LuY2O4Br [Cmcm] / hybrid DFT (HSE06) / magnetic moment per atom 0.00 μB per atom
K2NaIrF6 [Fm-3m] / DFT (r2SCAN) / formation energy -2.54 eV per atom
RbSnAsSe3 [Cm] / r2SCAN+rVV10 / volume per atom 31.8 Å³ per atom
KAgBi2O4 [C2/m] / DFT (r2SCAN) / ρ 6.81 g/cc / E_hull (compound itself excluded from the hull) 89 meV per atom / cohesive energy E_c 3.55 eV per atom